Calculated properties

* As DB (neighbors: 2 Ga, 1 Al) near the Al2O3/GaAs(001) interface (As-terminated GaAs), 1.0 Å into the GaAs from interface 2, the lower As-terminated (001) face of GaAs against Al2O3, total charge +1, reaction: among the atoms of As-H, a step that breaks As-H and forms As-H and As-As: r²SCAN (remark: one path at one site in one model; a more direct path may be much lower; not checked against measurements) saddle-point energy relative to the isolated neutral passivated site and a hole at the top of the GaAs valence band 1.17 eV